Simulation summary

r²SCAN gives a Zn atom (bonded to 4 O at 1.93 to 2.04 Å) in amorphous InGaZnO4 (cooled at 270 K/ps) (defect-free, quenched sample 1) (remark: such values missed their lab check; a learned potential made the glass) a ⁶⁷Zn NQCC (C_Q) of -23.0 MHz and an EFG asymmetry parameter η of 0.54.